First-principles data

vdW-DF2 gives hexagonal LaTi3 (space group P-6m2, No. 187) a formation energy of 0.32 eV/atom.